Simulation summary

With SevenNet-l3i5 (machine-learned potential), we obtain for Ta3Cu2 [I4/mmm] an isotropic shear modulus μ (Hill approximation) of 43.42 GPa, a VRH Young's modulus of 120.8 GPa, a single-crystal elastic constant C11 of 208.6 GPa, a single-crystal elastic constant C12 of 172.6 GPa, a single-crystal elastic constant C13 of 164.5 GPa and a single-crystal elastic constant C33 of 250.6 GPa.
With HSE06+D3, we obtain for 3R-MoSe2 [R3m] (+1.5% uniaxial strain along [1-100]) a calculated minimum direct band gap of 1.920 eV, a strain energy Es of 2.400 meV/atom and an axial stress under uniaxial loading (tensile positive) of 2.618 GPa. Experiment gives unstrained MoSe2 (2H, P63/mmc) a smallest direct gap of 1.69 eV (single crystal, 77 K, A exciton series limit, E perpendicular to c, exciton absorption series).
With SevenNet-l3i5 (machine-learned potential), we obtain for MgIn2HfO6 [R3] a lowest zone-center optical phonon frequency (negative if imaginary) of 116.0 1/cm.
Calculations on ordered InAs0.8Sb0.2 [I-4] with r2SCAN meta-GGA (remark: without LO-TO splitting) yield a highest phonon wavenumber at q = 0 (without LO–TO splitting) of 220 1/cm.